Simulation summary

Q: What does a collision-limit estimate on CCSD(T)//PBE0-D3(BJ) give for the gas-phase reaction SnCl3(NEt2) → SnCl2(NEt2) + Cl (remark: not checked against measurements)?
A: The log10 of the upper-bound first-order rate constant (s⁻¹) in the high-pressure limit at 200 °C is -18.2, the log10 of the upper-bound first-order rate constant (s⁻¹) in the high-pressure limit at 300 °C is -12.0 and the log10 of the upper-bound first-order rate constant (s⁻¹) in the high-pressure limit at 400 °C is -7.6.

Task: estimate the r2SCAN+rVV10 result for an F atom (in FN; bonded to N; accepting an H bond from O) of reacted NF3 (split into FNO (with O from the slab, with no bond to the surface) and 2 × F (on Si)) on SiO2 (amorphous, dried, strained and exposed Si, free OH: 1.4/nm²) (0.69 nm⁻² coverage) (remark: one small patch, and a learned potential made the glass; the surface is metastable, as it has a lower form; other products may be lower).
Answer: F-N bond distance 1.64 angstrom, H···A hydrogen-bond length (accepted from O) 1.86 angstrom and perpendicular height above the outermost heavy atom of the adsorbate-free substrate -1.0 angstrom

Task: estimate the r2SCAN molecular dynamics result for the recoil ejection of N from the surface of pristine (10-10) facet of AlN (individual trajectory of nitrogen recoiling perpendicularly outward from the very top of the slab, initial kinetic energy 11.28 eV, 3 N–Al bonds to the surface, 0 K, 0.93 nm² cell).
Answer: vertical rise Δz of N at 51.02 fs 3.57 angstrom, vertical rise Δz of N at 61.87 fs 4.01 angstrom and vertical rise Δz of N at 75.2 fs 4.51 angstrom

Task: estimate the rev-vdW-DF2//r2SCAN+rVV10 result for the reaction HfCl4 → HfCl3* + Cl* at a full inhibitor layer of (dimethylamino)trimethylsilane (bound by SiMe3(NMe2) + H* → SiC3H9* + C2H7N; 3.4 per nm²) on a-InGaZnO4 with an OH site density of 6.9 sites/nm² (lateral cell area: 1.16 nm²) (remark: not checked against measurements; from a constrained structure, not a true saddle; one patch of a glass that a learned potential made; the slab has a lower form).
Answer: ETS relative to the separated reactants 1.27 eV, Ea from the adsorbed state 1.60 eV and ΔETS = ETS(with inhibitor) − ETS(without inhibitor), best site on each surface 2.78 eV

Task: estimate the r2SCAN ΔSCF on r2SCAN+rVV10 geometries result for a Cl atom (bonded to 3 Rh of the surface) of adsorbed atomic Cl on bare (111)-oriented rhodium surface (1.01 nm⁻² coverage).
Answer: Cl 2p3/2 binding energy (referenced to the Fermi level, calibrated to one measured line) 198.65 eV

Task: estimate the r2SCAN-D4//ωB97X-D3(BJ) result for the gas-phase dissociative ionization e⁻ + CH2tBu → CH3C(CH)(CH3)2⁺ (rearranged) + H + 2 e⁻ (parent molecule: neopentyl radical) (remark: not checked against measurements).
Answer: thermodynamic energy threshold E_thr at 0 K 9.60 eV

Q: What does transition-state theory on optB88-vdW//r2SCAN+rVV10 give for tetrakis(tert-butoxo)hafnium adsorbed on a full inhibitor layer of bis(dimethylamino)dimethylsilane (bound by SiMe2(NMe2)2 → SiC4H12N* + C2H6N*; 1.3 per nm²), less one molecule per cell, on bare W(110) (1.48 nm² cell) (remark: not checked against measurements; crowded by its periodic images; with estimated vibrations)?
A: The Arrhenius activation energy Ea,des for desorption of the intact molecule, T = 250 °C is 1.21 eV, the log10(k_des/s⁻¹) for molecular desorption at 150 °C is 9.8 and the log10(k_des/s⁻¹) for molecular desorption at 250 °C is 12.5.

Task: estimate the RPBE ΔSCF on r2SCAN+rVV10 geometries result for a Si atom (in C6H15NSi; bonded to H and N, and to 2 Ru and Al of the surface) of reacted SiH3(NiPr2) (split into C6H15NSi (on Al and Ru) and 2 × H (on Ru)) on bare RuAl(110) (coverage 1.00 per nm²) (remark: its lab check passed, but had no case like this; other products may be lower).
Answer: Si 2p3/2 binding energy (referenced to the Fermi level, calibrated to one measured line) 99.81 eV

Task: estimate the r2SCAN+rVV10 result for a capacitor at V = 0 (film: wurtzite Ga0.67Sc0.33N (0001), both electrodes: TaN (111) with Ta termination) (thickness: 8 cation planes, alloy ordering: zigzag chains of the minority cation, electrodes: B1 TaN strained to the film, domain state: single) (remark: not checked against measurements).
Answer: lower principal misfit strain in the electrode fitted to the film (+ tensile, − compressive) 6.5 % and upper principal value of the electrode's lattice-mismatch strain when fitted to the film (positive if stretched) 6.5 %

Task: estimate the r2SCAN-D4//ωB97X-D3(BJ) result for electron-impact cracking of CHFBrI gas to CHFI⁺ + Br + 2e⁻.
Answer: thermodynamic energy threshold E_thr at 0 K 10.82 eV

Task: estimate the transition-state theory on HSE06-D3(BJ)//r2SCAN+rVV10 with a CCSD(T) cluster correction result for the reaction H2(g) + F* → H* + HF(g) (exchange with a surface group; the two bonds swap partners) at a surface Ge atom on F-covered Ge(111) (1.25 nm² cell) (remark: not checked against measurements).
Answer: decadic logarithm of the rate per available site in 1/s, from the gas phase over the barrier, at 1 Torr and 300 °C -12.3, decadic logarithm of the rate per available site in 1/s, from the gas phase over the barrier, at 1 Torr and 400 °C -9.9 and decadic logarithm of the rate per available site in 1/s, from the gas phase over the barrier, at 1 Torr and 500 °C -8.1

Q: What does r2SCAN-D4//ωB97X-D3(BJ) give for gaseous CuF(vtms) (name: fluoro(vinyltrimethylsilane)copper) (remark: not checked against measurements; the double hybrid and the other functionals disagree)?
A: The vertical ionization potential is 9.06 eV and the adiabatic ionization potential with rearrangement of the cation is 8.58 eV.